Within DFT-PBEsol, a neutral W vacancy in W3Mo3Al2 [R32] (32-atom cell, from the pure elements) is found to have a ΔEf of 3.5 eV.
A neutral V_{Pb} center in La5Pb3S [P63/mcm, #193] (36-atom cell, μi = μi(pure element)) was studied in DFT-r2SCAN, where its ΔEf equals 3.3 eV.
Within PET-OMAD-S (machine-learned potential), a neutral V_{Rh} center in NbRhSi [Pnma, #62] (24-atom cell, μi = μi(pure element)) is found to have a ΔEf of 2.9 eV.
Within AM05, a neutral H_{i} center in Rb3KZn2Ge2 [Pm, #6] (32-atom cell, μi = μi(pure element)) (remark: doubtful: it includes the strain energy of another functional's geometry) is found to have a ΔEf of 0.4 eV.
Within MACE-MPA-0 (machine-learned potential), a neutral V_{Ca} center (site 1 of 2) in Ca4MgSe5 [R-3m, #166] (30-atom cell, μi = μi(pure element)) is found to have a ΔEf of 5.4 eV.
Within MACE-MPA-0 (machine-learned potential), a neutral Sb vacancy (site 1 of 5) in Ga2Al4AsSb5 [C2] (36-atom cell, from the pure elements) is found to have a ΔEf of 2.8 eV.
Within rev-vdW-DF2, a neutral Ba_{i} center in BaPdP [P-6m2, #187] (24-atom cell, μi = μi(pure element)) (remark: doubtful: it includes the strain energy of another functional's geometry) is found to have a ΔEf of 3.4 eV.
Within r²SCAN+rVV10, a neutral Ni vacancy in Rh2NiInC [P4/mmm] (30-atom cell, from the pure elements) is found to have a ΔEf of 0.5 eV.
A neutral In interstitial in BaAu2In [R-3m] (32-atom cell, from the pure elements) was studied in PET-MAD-S 1.6 (machine-learned potential), where its ΔEf equals 0.5 eV.
A neutral Sr_{i} center in SrPd4Si [Pmma, #51] (24-atom cell, μi = μi(pure element)) was studied in r²SCAN+D3(BJ)-ATM (remark: doubtful: it includes the strain energy of another functional's geometry), where its ΔEf equals 1.1 eV.
A neutral Co interstitial in Na5Co2S4Br [I4mm] (36-atom cell, from the pure elements) was studied in DFT-HSE06 (remark: doubtful: it includes the strain energy of another functional's geometry), where its ΔEf equals 2.8 eV.
Within DFT-r2SCAN, a neutral Pt_{Hf} center in HfPtPd2 [Cmcm, #63] (32-atom cell, μi = μi(pure element)) is found to have a ΔEf of 3.6 eV.